First-principles data

HfO2:(Al,V) in the polar Pca2₁ phase, on 3.12% and 3.12% of cation sites respectively, stress-free, one quasi-random Hf30AlVO64 cell
functional: r2SCAN+rVV10
average volume per cation: 32.98 Å^3
mean polar shift of the anions from ideal fluorite positions: 0.255 Å

Sc-substituted AlN in the rocksalt structure (Sc cation-site fraction 20.8%), stress-free, one quasi-random Al38Sc10N48 cell
functional: r2SCAN+rVV10
average volume per cation: 17.84 Å^3

ZrO2:Ge (Pca2₁, Ge on 6.25% of cation sites), clamped to the polar phase's (001) plane at -1% biaxial strain, in its own lowest orientation, one quasi-random Zr30Ge2O64 cell
functional: r2SCAN+rVV10
average volume per cation: 33.37 Å^3
mean in-plane stress (tensile positive): -4.1 GPa

wurtzite GaN co-doped with Zn (16.7% of cation sites) and Zr (16.7% of cation sites), stress-free, one quasi-random Ga32Zn8Zr8N48 cell, uniform polarization reversal through the layered hexagonal structure
functional: r2SCAN+rVV10
cell volume per cation at the saddle point: 23.47 Å^3
c/a ratio at the saddle point: 1.386
theoretical energy band gap (at the transition state): 1.4 eV

Hf0.5Zr0.5O2:Ce (Pca2₁, Ce on 6.25% of cation sites), clamped to the polar phase's (111) plane at -1% biaxial strain, in its own lowest orientation, one quasi-random Hf15Zr15Ce2O64 cell
functional: r2SCAN+rVV10
average volume per cation: 33.63 Å^3
mean in-plane stress (tensile positive): -3.7 GPa

ZrO2:(Mg,Ta) in the polar Pca2₁ phase, on 3.12% and 6.25% of cation sites respectively, stress-free, one quasi-random Zr29Ta2MgO64 cell
functional: r2SCAN+rVV10
average volume per cation: 33.63 Å^3
mean polar shift of the anions from ideal fluorite positions: 0.284 Å

zinc blende AlN with compensating cation and N vacancies on 4.17% and 4.17% of their respective sites, stress-free, Al46N46 cell
functional: r2SCAN+rVV10
average volume per cation: 21.03 Å^3

monoclinic Hf0.5Zr0.5O2, space group P21/c, doped with aluminum (12.5% of cation sites) and containing 3.12% compensating oxygen vacancies, clamped to the polar phase's (111) plane at 0% biaxial strain, in its own lowest orientation, one quasi-random Hf14Zr14Al4O62 cell
functional: r2SCAN+rVV10
remark: the monoclinic phase is strongly distorted
average volume per cation: 34.40 Å^3
mean in-plane stress (tensile positive): 2.5 GPa